1. Mg3Pd3Au2 (Pbam), (010) surface: DFT-r2SCAN E$_{surf}$ 1.31 J/m^2
2. Sc-Ru-Sn compound ScRu$_2$Sn (Fm$\bar{3}$m): r2SCAN+rVV10 (remark: with most of the surface rearranged) elongation of the equilibrium morphology 1, flatness of the equilibrium crystal shape 1, area fraction of the dominant facet family in the Wulff shape 57 %, weighted surface energy γ̄ (Wulff shape) 2.167 J/m^2, E$_{form}$ (5 nm NP) -0.284 eV/atom, sphericity (Wulff construction) 0.96
3. LiTlSe (P4/nmm): DFT-r2SCAN magnetization M 0.00 μB/atom
4. cobalt silicide (Co$_2$Si$_3$) (P6$_3$cm), treated as non-magnetic: DFT-r2SCAN E$_f$ -0.30 eV/atom